DFT results

## sellaite (MgF2), vanadium at the magnesium position
DD-RSH-CAM results
nearest-neighbor V-F distance (charge state 0): 2.06 angstrom
displacement of V from the lattice site in charge state 0: 0.00 angstrom